Calculated properties

## KNaLi2Be4SbP3 in Cm, #8
DFT (r2SCAN) results
transverse speed of sound in a polycrystal: 3.328 km/s
elastic Debye temperature: 421.9 K

## WTaGe2Si2 in Cm, #8
SevenNet-0 (machine-learned potential) results
volume: 15.2 Å³/atom

## zirconium disulphide in P63mc, #186, biaxial ε∥ = -1.5%, (0001) plane
rev-vdW-DF2 results
volume: 22.3 Å³/atom

## Co2FePb in Fm-3m, #225
DFT (PBEsol) results
volume: 13.6 Å³/atom

## K3AuSeS in R3c, #161
TPSSh results
calculated band gap: 3.24 eV

## MgZr2Rh in P4mm, #99, uniaxial [110] strain of +1.5%
optB88-vdW results
volume: 19.8 Å³/atom

## Cu2CrGaO4 in C2/m
DFT (r2SCAN) results
mean electron effective mass: 0.60 m_e

## Hf3Ru2Ni in P4/mmm
PET-OMat-S (machine-learned potential) results
volume: 16.7 Å³/atom